Computed values

Task: estimate the HSE06 result for LaCuS2 [Pmma, #51].
Answer: formation energy per atom -1.54 eV atom⁻¹

Task: estimate the PBEsol result for ordered Sc0.5In0.25Al0.25N [R-3m, #166].
Answer: incompressibility 213 GPa

Task: estimate the r2SCAN result for LaNb2Ru3 [P4/mmm, #123].
Answer: cell parameter a 3.167 Å, unit-cell parameter c 10.76 Å, theoretical density 9.659 g cm⁻³, average nearest-neighbor distance ⟨d_NN⟩ 2.737 Å, minimum first-shell coordination distance d_min of Ru 2.616 Å and distance from ruthenium to the furthest atom in its first coordination sphere 3.167 Å

Q: What does OFR2 give for Y3O4I [P4/mmm, #123]?
A: The electron band mass is 0.91 mₑ.

Task: estimate the PBEsol result for Cs2CdSe2 [Ibam].
Answer: G_Hill 6.45 GPa, Young's modulus E in the Hill approximation 17.38 GPa, largest normal-mode wavenumber at the simulation cell's Brillouin-zone center 188.2 cm^-1, ν_VRH 0.348, longitudinal wave velocity of the polycrystalline aggregate 2.408 km/s and shear sound speed (polycrystalline) 1.163 km/s

Q: What does LDA give for ordered Cd0.75Zn0.25Se [Cm, #8]?
A: The incompressibility is 59 GPa.

Task: estimate the HSE06 result for SnGe4C [I-4m2] (at 2 GPa).
Answer: computed band-gap energy 0.00 eV

Task: estimate the PBEsol result for MgSnO3 [Pnma, #62].
Answer: average volume per atom 11.0 A^3/atom

Task: estimate the PET-MAD-S 1.6 (machine-learned potential) result for Li2AuAs [Cmcm, #63].
Answer: lowest zone-center optical phonon frequency (negative if imaginary) -46.09 cm^-1

Q: What does r2SCAN give for Na2MgGeTe4 [I-4, #82] (remark: doubtful: it relaxed to a cell whose proportions differ from the given one's by over 8%)?
A: The Θ_D (elastic) is 113.0 K.

Q: What does PBEsol give for HfMo5Ge2 [P-4m2, #115]?
A: The formation energy per atom is -0.25 eV atom⁻¹.

Q: What does r2SCAN give for Ti3NbIn2 [P4/mmm, #123] (at 10 GPa)?
A: The cell parameter a is 3.243 Å, the unit-cell parameter c is 9.813 Å, the theoretical density is 7.500 g cm⁻³, the average nearest-neighbor distance ⟨d_NN⟩ is 2.793 Å and the ⟨d_NN⟩ (Nb site, 8-fold coordination) is 2.723 Å.